Calculated properties

tetragonal Al1 Li1 P4 Si2 (I-4) by DFT-HSE06 => E_form -0.5 eV per atom
triclinic Ac3 Be4 O10 Y1 (P1) by DFT-r2SCAN => E_form -3.3 eV per atom
BiO2 (F-43m) by DFT-r2SCAN => E_form -1.0 eV per atom
orthorhombic mercury selenide (HgSe) (Pnma) by HSE06+D3 => E_form -0.2 eV per atom [measured: HgSe (F-43m): formation enthalpy -43.3 kJ/mol]
monoclinic Co1 Cu1 O2 (C2/m) by r2SCAN+U => E_form -1.0 eV per atom
monoclinic Mo1 O6 Ra2 Sr1 (C2/m) by r2SCAN+U => E_form -2.8 eV per atom
trigonal Ba1 Bi2 O6 (P-31m) by DFT-r2SCAN => E_form -1.5 eV per atom
orthorhombic La3 Sb4 Te4 Y1 (Pmm2) by r2SCAN+rVV10 => E_form -1.4 eV per atom
orthorhombic Al2 La1 Zn10 (Fmmm) by DFT-r2SCAN => E_form -0.2 eV per atom
Ga2PSe (P3m1) by r2SCAN+rVV10 => E_form -0.6 eV per atom
KLuMg6S8 (P-3m1) by DFT-r2SCAN => E_form -1.8 eV per atom
monoclinic Li1 O3 Sc2 (C2/m) by DFT-r2SCAN => E_form -3.2 eV per atom
hexagonal Li8 Na4 Sb1 Sn3 (P6_3mc) by DFT-r2SCAN => E_form -0.4 eV per atom
monoclinic Cr1 Li2 O3 (C2/m) by DFT-r2SCAN => E_form -2.2 eV per atom
orthorhombic Ba1 F2 O3 W1 (Ama2) by DFT-HSE06 => E_form -2.9 eV per atom
rhombohedral Ni5 O12 Ti3 (R3) by r2SCAN+U => E_form -2.1 eV per atom
cubic O5 Si2 Tl2 (Fm-3) by DFT-r2SCAN => E_form -2.3 eV per atom
monoclinic Cs1 P2 Sc1 Se6 (Cm) by r2SCAN+rVV10 => E_form -0.8 eV per atom
rhombohedral Pd1 Te3 (R-3m) by vdW-DF3-opt2 => E_form -0.2 eV per atom
triclinic Br5 Cs1 Ge2 (P1) by r2SCAN+rVV10 => E_form -1.0 eV per atom
orthorhombic Al1 F2 O6 V3 (Pmm2) by r2SCAN+U => E_form -2.8 eV per atom
trigonal N3 Sc1 Zr2 (P-3m1) by DFT-r2SCAN => E_form -2.0 eV per atom
rhombohedral B2 Ge1 Mg1 O6 (R-3) by DFT-HSE06 => E_form -2.4 eV per atom
tetragonal Be1 Mn3 Si4 (P4/mmm) by DFT-PBEsol => E_form -0.4 eV per atom